Cr at the Σ5 (210)/[001] symmetric tilt GB in body-centred cubic Mo, most stable site, one solute atom per 0.89 nm² by r2SCAN meta-GGA => minimum Cr-Mo distance from the solute 2.40 Å, q_Bader of the Cr solute 0.11 e, on-site moment of the Cr solute by Hirshfeld population analysis 0.00 μ_B, Voronoi atomic volume of segregated Cr 14.5 Å3